DFT results

Q: What does r2SCAN ΔSCF on r2SCAN+rVV10 geometries give for a surface Mo atom (bonded to 10 Mo, and to C and S of the adsorbate; 0.1 Å above the adsorbate-free surface's top heavy atom) beside reacted COS (split into CO (on Mo) and S (on Mo)) on Mo(110) (clean surface) (surface coverage 0.89 nm⁻²) (remark: its lab check passed, but had no case like this; other products may be lower)?
A: The Mo 3d5/2 core-level binding energy relative to EF (calibrated against one experimental peak) is 227.89 eV, the Mo 3d5/2 binding energy shift relative to the substrate peak is 0.00 eV, the Mo 3d5/2 initial-state shift vs. the substrate line is 0.18 eV and the Mo 3d5/2 final-state shift vs. the substrate line is -0.18 eV.